compound & space group & case & method & remark & result \\
\hline
FeCd6 & Cmcm & - & PBEsol+DMFT & - & largest lasting moment of a d shell in the paramagnet 1.912 μB; largest instantaneous moment of a d shell 2.279 μB; mass enhancement of the quasiparticles 4.707 \\
intermetallic Mn$_{3}$Ga$_{2}$Al$_{2}$ & - & (100) slab, about 8 Å thick (on the ordered crystal's own axes), with In for the outermost Al & PBEsol+DMFT & - & largest lasting moment of a d shell in the paramagnet 3.158 μB; largest instantaneous moment of a d shell 3.373 μB \\
V$_{5}$Se$_{4}$ (vanadium selenide) & I4/m & Hf$_{\mathrm{V}}$ (12-fold site), 1 in 15 & PBEsol+DMFT & - & largest lasting moment of a d shell in the paramagnet 0.363 μB; largest instantaneous moment of a d shell 1.907 μB \\
intermetallic Mn$_{3}$FePt$_{2}$Ni$_{6}$ & Pmm2 & - & PBEsol+DMFT & - & largest lasting moment of a d shell in the paramagnet 3.561 μB; largest instantaneous moment of a d shell 3.722 μB \\
(10-10)-oriented intermetallic WCo surface & R-3m & 5.4 Å film & PBEsol+DMFT & - & largest lasting moment of a d shell in the paramagnet 0.707 μB; largest instantaneous moment of a d shell 1.580 μB; mass enhancement of the quasiparticles 1.752 \\
Ba$_{3}$Ru$_{2}$NiO$_{9}$ (barium ruthenium nickel oxide) & P-3m1 & - & PBEsol+DMFT & not the ground state & largest lasting moment of a d shell in the paramagnet 2.301 μB; largest instantaneous moment of a d shell 2.635 μB \\
C1 N1 Ti1 V1 & R3m & P$_{\mathrm{N}}$ (next to 6 Ti), 1 in 8 & PBEsol+DMFT & - & largest lasting moment of a d shell in the paramagnet 0.240 μB; largest instantaneous moment of a d shell 1.780 μB \\
TbTi2Ga4 & I4/mmm & - & PBEsol+DMFT & - & largest lasting moment of a d shell in the paramagnet 0.302 μB; largest instantaneous moment of a d shell 1.661 μB; mass enhancement of the quasiparticles 1.209 \\
RbCrI$_{3}$ (rubidium chromium iodide) & P-1 & - & PBEsol+DMFT & - & largest lasting moment of a d shell in the paramagnet 4.009 μB; largest instantaneous moment of a d shell 4.082 μB \\
intermetallic Sc$_{3}$RuCo$_{2}$Ga$_{3}$ & P31m & neutral Ga$_{\mathrm{Co}}$, 27-atom cell & PBEsol+DMFT & - & largest lasting moment of a d shell in the paramagnet 0.304 μB; largest instantaneous moment of a d shell 1.455 μB \\
Zr$_{6}$VTe$_{2}$ (zirconium vanadium telluride) & P-62m & - & PBEsol+DMFT & - & largest lasting moment of a d shell in the paramagnet 0.264 μB; largest instantaneous moment of a d shell 1.928 μB \\
(1 1 0)-oriented intermetallic MgScNi surface & P4/mmm & 4.5 Å film & PBEsol+DMFT & - & largest lasting moment of a d shell in the paramagnet 0.046 μB; largest instantaneous moment of a d shell 0.970 μB; mass enhancement of the quasiparticles 1.068 \\
Hf3Zr2Ti2N7 & C2/m & Fe substituting for Ti, 16.7% Fe & PBEsol+DMFT & - & largest lasting moment of a d shell in the paramagnet 2.683 μB; largest instantaneous moment of a d shell 2.823 μB \\
intermetallic ZrTaCo$_{4}$ & F-43m & neutral V$_{\mathrm{Co}}$, 24-atom cell & PBEsol+DMFT & - & largest lasting moment of a d shell in the paramagnet 0.330 μB; largest instantaneous moment of a d shell 1.516 μB \\
FeB & Cmcm & (100) surface, 7.1 Å film & PBEsol+DMFT & - & largest lasting moment of a d shell in the paramagnet 1.670 μB; largest instantaneous moment of a d shell 2.236 μB \\
Cu1 Sb1 Se1 & P2$_{1}$3 & Mn$_{\mathrm{Cu}}$, 25% Mn & PBEsol+DMFT & - & largest lasting moment of a d shell in the paramagnet 2.406 μB; largest instantaneous moment of a d shell 2.849 μB \\